DFT-PBEsol gives PdNiGaAl (P4mm) an elastic Debye temperature θD of 358.6 K.